According to r²SCAN+rVV10, a surface Mo atom (bonded to 10 Mo, and to O of the adsorbate; 0.1 Å above the adsorbate-free surface's top heavy atom) beside intact adsorbed NO on clean Mo(110) (adsorbate coverage of 0.89 per nm²) has a shortest Mo-Mo bond distance of 2.64 Å, a Mo-Mo bond length (max) of 3.18 Å and a bond length between surface Mo and adsorbate O of 2.24 Å.